| Compound | Symmetry | Theory | Plasma energy [eV] | v$_F$,rms [×10⁵ m/s] | Electrical resistivity times electron MFP [×10⁻¹⁶ Ω m²] | Transport spin polarization [%] |
|---|---|---|---|---|---|---|
| Sc12Co6Sn | Im-3 | DFT-r2SCAN | 1.26 | 1.74 | 58.1 | 11 |